{"compound": "MgSn intermetallic", "space_group": "Amm2, No. 38", "method": "r2SCAN meta-GGA", "Sn 5s projected DOS at the Fermi level (states/eV per Sn atom)": 0.066, "Sn 5p projected DOS at the Fermi level (states/eV per Sn atom)": 0.54}
{"compound": "nickel platinum selenide Ni₂PtSe₄", "space_group": "P-1, No. 2", "method": "r2SCAN meta-GGA", "Ni 3d projected DOS at the Fermi level (states/eV per Ni atom)": 0.75, "Pt 5d projected DOS at the Fermi level (states/eV per Pt atom)": 0.38, "Se 4p projected DOS at the Fermi level (states/eV per Se atom)": 0.39}
{"compound": "Ti₁₂PtIn₃ intermetallic", "space_group": "P4/mmm, No. 123", "method": "r2SCAN meta-GGA", "Ti 3d projected DOS at the Fermi level (states/eV per Ti atom)": 0.55, "Pt 5d projected DOS at the Fermi level (states/eV per Pt atom)": 0.23, "In 5s projected DOS at the Fermi level (states/eV per In atom)": 0.012, "In 5p projected DOS at the Fermi level (states/eV per In atom)": 0.15}
{"compound": "La₃CoPd intermetallic", "space_group": "P2₁/c, No. 14", "method": "r2SCAN meta-GGA", "La 5d projected DOS at the Fermi level (states/eV per La atom)": 0.82, "La 4f projected DOS at the Fermi level (states/eV per La atom)": 0.090, "Co 3d projected DOS at the Fermi level (states/eV per Co atom)": 0.47, "Pd 4d projected DOS at the Fermi level (states/eV per Pd atom)": 0.12}
{"compound": "La₂Ir₂Zn₃ intermetallic", "space_group": "C2/m, No. 12", "method": "r2SCAN meta-GGA", "La 5d projected DOS at the Fermi level (states/eV per La atom)": 0.60, "La 4f projected DOS at the Fermi level (states/eV per La atom)": 0.094, "Ir 5d projected DOS at the Fermi level (states/eV per Ir atom)": 0.39, "Zn 3d projected DOS at the Fermi level (states/eV per Zn atom)": 0.011}
{"compound": "Ni13Zn3", "space_group": "Amm2", "method": "r2SCAN meta-GGA", "Ni 3d projected DOS at the Fermi level (states/eV per Ni atom)": 1.12, "Zn 3d projected DOS at the Fermi level (states/eV per Zn atom)": 0.018}
{"compound": "YNiPdSn", "space_group": "F-43m", "method": "r2SCAN meta-GGA", "Y 4d projected DOS at the Fermi level (states/eV per Y atom)": 0.50, "Ni 3d projected DOS at the Fermi level (states/eV per Ni atom)": 0.76, "Pd 4d projected DOS at the Fermi level (states/eV per Pd atom)": 0.30, "Sn 5s projected DOS at the Fermi level (states/eV per Sn atom)": 0.030, "Sn 5p projected DOS at the Fermi level (states/eV per Sn atom)": 0.49}
{"compound": "Ti₅BSb₃", "space_group": "P6₃/mcm, No. 193", "method": "r2SCAN meta-GGA", "Ti 3d projected DOS at the Fermi level (states/eV per Ti atom)": 0.58, "B 2p projected DOS at the Fermi level (states/eV per B atom)": 0.092, "Sb 5s projected DOS at the Fermi level (states/eV per Sb atom)": 0.005, "Sb 5p projected DOS at the Fermi level (states/eV per Sb atom)": 0.038}
{"compound": "manganese boride Mn₃B", "space_group": "Cmcm, No. 63", "method": "r2SCAN meta-GGA", "Mn 3d projected DOS at the Fermi level (states/eV per Mn atom)": 0.25, "B 2p projected DOS at the Fermi level (states/eV per B atom)": 0.069}
{"compound": "Mg₄PdSn intermetallic", "space_group": "C2/c, No. 15", "method": "r2SCAN meta-GGA", "Pd 4d projected DOS at the Fermi level (states/eV per Pd atom)": 0.093, "Sn 5s projected DOS at the Fermi level (states/eV per Sn atom)": 0.043, "Sn 5p projected DOS at the Fermi level (states/eV per Sn atom)": 0.48}
{"compound": "CaMg30HfO32", "space_group": "P4/mmm", "method": "r2SCAN meta-GGA", "Ca 3d projected DOS at the Fermi level (states/eV per Ca atom)": 0.16, "Hf 5d projected DOS at the Fermi level (states/eV per Hf atom)": 2.41, "O 2p projected DOS at the Fermi level (states/eV per O atom)": 0.016}
{"compound": "strontium germanide SrGe₃", "space_group": "I4/mmm, No. 139", "method": "r2SCAN meta-GGA", "Sr 4d projected DOS at the Fermi level (states/eV per Sr atom)": 0.27, "Ge 4s projected DOS at the Fermi level (states/eV per Ge atom)": 0.053, "Ge 4p projected DOS at the Fermi level (states/eV per Ge atom)": 0.35}
{"compound": "RhIrPt6", "space_group": "C2/m", "method": "r2SCAN meta-GGA", "Rh 4d projected DOS at the Fermi level (states/eV per Rh atom)": 1.62, "Ir 5d projected DOS at the Fermi level (states/eV per Ir atom)": 1.83, "Pt 5d projected DOS at the Fermi level (states/eV per Pt atom)": 1.11}
{"compound": "V₄CrAl intermetallic", "space_group": "P2/m, No. 10", "method": "r2SCAN meta-GGA", "V 3d projected DOS at the Fermi level (states/eV per V atom)": 0.86, "Cr 3d projected DOS at the Fermi level (states/eV per Cr atom)": 0.49, "Al 3p projected DOS at the Fermi level (states/eV per Al atom)": 0.20}
{"compound": "Sr₄PdSn intermetallic", "space_group": "C2/c, No. 15", "method": "r2SCAN meta-GGA", "Sr 4d projected DOS at the Fermi level (states/eV per Sr atom)": 0.48, "Pd 4d projected DOS at the Fermi level (states/eV per Pd atom)": 0.060, "Sn 5s projected DOS at the Fermi level (states/eV per Sn atom)": 0.018, "Sn 5p projected DOS at the Fermi level (states/eV per Sn atom)": 0.40}
{"compound": "V₂CoNi₆ intermetallic", "space_group": "Fmmm, No. 69", "method": "r2SCAN meta-GGA", "V 3d projected DOS at the Fermi level (states/eV per V atom)": 0.90, "Co 3d projected DOS at the Fermi level (states/eV per Co atom)": 0.74, "Ni 3d projected DOS at the Fermi level (states/eV per Ni atom)": 0.60}
{"compound": "Mn3Ni12Ge", "space_group": "P4/mmm", "method": "r2SCAN meta-GGA", "Mn 3d projected DOS at the Fermi level (states/eV per Mn atom)": 0.20, "Ni 3d projected DOS at the Fermi level (states/eV per Ni atom)": 0.53, "Ge 4s projected DOS at the Fermi level (states/eV per Ge atom)": 0.045, "Ge 4p projected DOS at the Fermi level (states/eV per Ge atom)": 0.25}
{"compound": "La₃Pd₂Ag₄ intermetallic", "space_group": "C2/m, No. 12", "method": "r2SCAN meta-GGA", "La 5d projected DOS at the Fermi level (states/eV per La atom)": 1.10, "La 4f projected DOS at the Fermi level (states/eV per La atom)": 0.11, "Pd 4d projected DOS at the Fermi level (states/eV per Pd atom)": 0.12, "Ag 4d projected DOS at the Fermi level (states/eV per Ag atom)": 0.036}
{"compound": "calcium copper silver germanide Ca₂Cu₄AgGe₃", "space_group": "P-4m2, No. 115", "method": "r2SCAN meta-GGA", "Ca 3d projected DOS at the Fermi level (states/eV per Ca atom)": 0.32, "Cu 3d projected DOS at the Fermi level (states/eV per Cu atom)": 0.13, "Ag 4d projected DOS at the Fermi level (states/eV per Ag atom)": 0.069, "Ge 4s projected DOS at the Fermi level (states/eV per Ge atom)": 0.036, "Ge 4p projected DOS at the Fermi level (states/eV per Ge atom)": 0.59}
{"compound": "GaLa₄TeSe₂", "space_group": "P2/m, No. 10", "method": "r²SCAN+rVV10", "Se 4p projected DOS at the Fermi level (states/eV per Se atom)": 0.071}
{"compound": "NbNiRhCu intermetallic", "space_group": "I-4m2, No. 119", "method": "r2SCAN meta-GGA", "Nb 4d projected DOS at the Fermi level (states/eV per Nb atom)": 0.67, "Ni 3d projected DOS at the Fermi level (states/eV per Ni atom)": 0.39, "Rh 4d projected DOS at the Fermi level (states/eV per Rh atom)": 0.34, "Cu 3d projected DOS at the Fermi level (states/eV per Cu atom)": 0.14}
{"compound": "Ce₂NiIr intermetallic", "space_group": "P2₁/m, No. 11", "method": "r2SCAN meta-GGA", "Ce 5d projected DOS at the Fermi level (states/eV per Ce atom)": 0.66, "Ce 4f projected DOS at the Fermi level (states/eV per Ce atom)": 2.09, "Ni 3d projected DOS at the Fermi level (states/eV per Ni atom)": 0.21, "Ir 5d projected DOS at the Fermi level (states/eV per Ir atom)": 0.14}
{"compound": "Hf₃Ga intermetallic", "space_group": "Cmcm, No. 63", "method": "r2SCAN meta-GGA", "Hf 5d projected DOS at the Fermi level (states/eV per Hf atom)": 1.00, "Ga 4s projected DOS at the Fermi level (states/eV per Ga atom)": 0.031, "Ga 4p projected DOS at the Fermi level (states/eV per Ga atom)": 0.44}
{"compound": "CaLa₂Sc intermetallic", "space_group": "P4/mmm, No. 123", "method": "r2SCAN meta-GGA", "Ca 3d projected DOS at the Fermi level (states/eV per Ca atom)": 0.59, "La 5d projected DOS at the Fermi level (states/eV per La atom)": 1.19, "La 4f projected DOS at the Fermi level (states/eV per La atom)": 0.11, "Sc 3d projected DOS at the Fermi level (states/eV per Sc atom)": 0.96}